DFT results

crystal	space group	case	functional	remark	result
ScBiTe3	-	atomically thin sheet	DFT (LDA)	doubtful	CBM depth below vacuum 4.75 eV
ZrTi5NbBi	#38	-	PET-OMat-S (machine-learned potential)	-	mean atomic volume 19.0 Å^3/atom
(010) Sc4AsTe4 surface	#12	film thickness 8.0 Å	TM	-	computed energy band gap 0.00 eV
Zr3Pt2PdZn3	#157	-	rev-vdW-DF2	-	mean density of states in a window of roughly ±0.4 eV centred on EF 0.638 states/eV per atom
AgAl3As2Se2	#115	-	HSEsol	-	computed widest gap in the density of states around EF 1.979 eV; computed occupied-unoccupied gap 1.979 eV
alpha-molybdenum diboride	#191	N on the B site, 1 out of 16	DFT (PBEsol)	-	energy of substitution 2.13 eV
Pb8Se3Te5	#10	-	HSE12	-	median ħω of optical transitions 2.790 eV
Ca2MnO4	Pbam	-	hybrid DFT (HSE06)	-	computed energy band gap 2.85 eV
HfTiMo2N2	#6	neutral Hf vacancy, vs. pure elements, 24 atoms/cell	r2SCAN+SOC	doubtful: it includes the strain energy of another functional's geometry	defect formation enthalpy ΔHf 2.48 eV
TiMo8	C2/m	(100) surface, 12.0 Å film	SG4	doubtful: it includes the strain energy of another functional's geometry	surface energy σ 3.47 J m-2
Ga6Al2P3As5	Pm	neutral As vacancy (site 1 of 5), 32-atom cell	hybrid DFT (HSE06)	-	computed occupied-unoccupied gap 0.000 eV
HfZrS2Se2	#6	atomically thin sheet, number of layers: 2	rVV10	doubtful	ionization potential (IP) 5.90 eV
Mn2Fe	#12	-	SevenNet-0 (machine-learned potential)	-	formation enthalpy -0.01 eV atom⁻¹
(010) YPdGa2 surface	#63	film thickness 10.0 Å	PET-MAD-S 1.6 (machine-learned potential)	-	surface energy σ 1.24 J m-2
BiInTe3	P21/m	-	HSE06+D3	-	length of lattice vector a 8.700 Å; unit-cell edge length b 4.379 Å; c 10.99 Å; crystallographic density Dx 5.869 g/cm³; mean nearest-neighbor separation 2.790 Å; interaxial angle β in the conventional cell 107.3 degrees
(110) TiTaMoRh surface	#216	film thickness 4.4 Å	hybrid DFT (HSE06)	-	work function φ 4.35 eV